DFT results

| crystal | space group | case | theory | remark | result |
|---|---|---|---|---|---|
| InGeTe₃ | - | point defect P(Te) in a sheet, P doping level: 4.17% | TM | - | workfunction 5.4 eV |
| Bi₂SSeI₂ | Pm | two-dimensional crystal, layer count 2 | r2SCAN+rVV10 | doubtful | CBM depth below vacuum 4.4 eV |
| La₂Ir₆Zn | P-3m1 | - | vdW-DF-cx | - | density of states N(E) averaged over approximately EF ± 0.4 eV 0.894 states/eV per atom |
| SrH₁₂O₆Cl₂ | P321 | point defect Te(Cl), 1 in every 4 substituted | PET-OMat-S (machine-learned potential) | - | substitution energy 3.5 eV |
| MgLaCuZn | F-43m | point defect Ag(Mg), 1 in every 8 substituted | r2SCAN+SOC | - | substitution energy 0.5 eV |
| half-Heusler MgPdSb | - | (110)-oriented surface, 6.6 Å thick | HISS | doubtful: it includes the strain energy of another functional's geometry | surface energy γ 1.0 J/m^2 |
| MnFeAl₄ | P4/mmm | - | DFT-PBEsol | - | bulk elastic modulus 153 GPa |
| Hf2PdP2 | P63/mmc | (10-10) surface, 13.5 Å film | DFT (r2SCAN) | - | workfunction 3.8 eV |
| Zr₅TaGe₄ | P4/m | point defect Geᵢ⁰, supercell size: 30 atoms, reference: pure elements | DFT-PBEsol | - | defect formation energy 0.2 eV |
| Pt₇Al | Fm-3m | point defect Ga(Al), 1 in every 4 substituted | DFT (r2SCAN) | - | unit cell dimension a 7.842 Å; mean dopant–neighbour distance over the 12 closest atoms 2.791 Å; relative change in mean atomic volume 0.148 % |
| ordered NaBr₀.₂I₀.₈ | I4/mmm | point defect S(I) (site 2 of 2), 1 in every 12 substituted | SevenNet-0 (machine-learned potential) | - | substitution energy 1.9 eV |
| FePd₂Cu | I4/mmm | (100)-oriented surface, 9.7 Å thick | HISS | - | calculated Eg 0.0 eV |